DFT results

compound; case; theory; remark; harmonic vibrational wavenumber ν̃ [1/cm]
otherwise clean Si(001)-2×1; loss peak (mostly the Ge-H stretch of GeH bonded to three Si) in the infrared difference spectrum (after less before, reacting groups only, field normal to the surface, 20 cm-1 line width) of the step Cl* + H* → HCl(g) (at the two atoms of one dimer (Si-Cl and Ge-H)), 2.4 nm² cell; r²SCAN+rVV10; the product may have lower forms; 2083
(101) surface of α-cristobalite SiO2 with 4.9 Q³ silanols/nm²; "band of the O-H stretch of weakly hydrogen-bonded OH bonded to Si (the lower in wavenumber of 2 such; one mode per cell) at the reacting site before the step Hf-O-H* + ZrCl4 → Hf-O-ZrCl3* + HCl (earlier: HfCl4 binds at O-H and loses Cl as HCl, then H2O replaces the grafted group's Cl with OH, releasing HCl (three times)), cell covering 1.6 square nanometres"; GGA-PBEsol; such values missed their lab check in r2SCAN+rVV10; 3479